DFT results

compound & system & functional & remark & ligand-uptake reaction energy [eV] \\
\hline
fluorinated m-ZrO2(-111), F areal density 18.0 × 10¹⁴ cm⁻² & reaction Zr* + pyridine(g) → Zr(py)* (py = pyridine) at a top Zr atom (originally bonded to 6 F; already out on the surface, 6.4 Å from its lattice site), surface: rebuilt, cell area: 1.33 nm² & RPBE//r2SCAN+rVV10 & not checked against measurements; includes a rearrangement of the surface; the surface has many rebuilt forms, and lower ones may exist; the surface is metastable, as it has a lower form & -0.21 \\
a-HfF4 & reaction Hf(NMe2)3* + F* + Ga(NMe2)3(g) → Hf(NMe2)4* + GaF(NMe2)2(g) at a top Hf atom (originally bonded to 6 F), in-plane supercell area: 1.39 nm2 & rev-vdW-DF2//r2SCAN+rVV10 & not checked against measurements; a state may be metastable; one site of one small amorphous model & 0.99 \\
F-terminated α-Al2O3(0001) (10.2 F/nm²) & reaction Al* + F* + H(Me2amd)(g) → Al(Me2amd)* + HF(g) (Me2amd = N,N'-dimethylacetamidinate) at a top Al atom (originally bonded to 3 F and 3 O), surface: rebuilt, cell area: 1.37 nm² & rev-vdW-DF2//r2SCAN+rVV10 & not checked against measurements; the surface has many rebuilt forms, and lower ones may exist & -1.39 \\
bare r-TiO2(110) (r = rutile) & reaction Ti(OiPr)2* + iPrOH(g) → Ti(OiPr)3* + H* (on O) at a top Ti atom (originally bonded to 5 O), in-plane supercell area: 1.15 nm2 & rev-vdW-DF2//r2SCAN+rVV10 & not checked against measurements; a state may be metastable; sensitive to the slab's thickness & -1.27 \\
HfF4(100) plus one HfF4 unit & reaction Hf(C2H5)3* + F* + Zn(C2H5)2(g) → Hf(C2H5)4* + ZnF(C2H5)(g) at the added Hf atom (originally bonded to 6 F), in-plane supercell area: 1.52 nm2 & ωB97M-V//r2SCAN+rVV10 & not checked against measurements & 1.81 \\
CoCl2(10-14) & reaction Co(N2H4)* + N2H4(g) → Co(N2H4)2* at a top Co atom (originally bonded to 5 Cl), in-plane supercell area: 1.49 nm2 & r2SCAN+rVV10 & not checked against measurements & -1.68 \\
α-AlF3(01-12) at its sixfold-coordinated site & reaction Al* + F* + HI(g) → AlI* + HF(g) at a top Al atom (originally bonded to 6 F), in-plane supercell area: 1.92 nm2 & rev-vdW-DF2//r2SCAN+rVV10 & not checked against measurements & 0.51 \\
a-HfOF2 & reaction Hf(HCOO)2* + F* + HCOOH(g) → Hf(HCOO)3* + HF(g) at a top Hf atom (originally bonded to 6 F), in-plane supercell area: 1.39 nm2 & r2SCAN+rVV10 & not checked against measurements; a state may be metastable; one site of one small amorphous model & -0.03 \\
CuBr(110) & reaction Cu* + Br* + Hhfac(g) → Cu(hfac)* + HBr(g) at a top Cu atom (originally bonded to 3 Br), in-plane supercell area: 1.78 nm2 & RPBE//r2SCAN+rVV10 & not checked against measurements; a state may be metastable; the whole slab distorted, so it may not be the real surface & 1.75 \\
LaF3(0001) & reaction La(NH2)2* + F* + NH3(g) → La(NH2)3* + HF(g) at a top La atom (originally bonded to 9 F), in-plane supercell area: 1.33 nm2 & rev-vdW-DF2//r2SCAN+rVV10 & not checked against measurements; a state may be metastable & 1.75 \\
hexacoordinate site on the (01-12) face of GaF3 & reaction Ga(C2H5)2* + F* + C2H6(g) → Ga(C2H5)3* + HF(g) at a top Ga atom (originally bonded to 6 F), in-plane supercell area: 2.01 nm2 & r2SCAN+rVV10 & not checked against measurements; a state may be metastable & 1.25 \\
a-ZrF4 & reaction Zr(C2H5)3* + F* + C2H6(g) → Zr(C2H5)4* + HF(g) at a top Zr atom (originally bonded to 6 F), in-plane supercell area: 1.39 nm2 & RPBE//r2SCAN+rVV10 & not checked against measurements; one site of one small amorphous model & 3.34 \\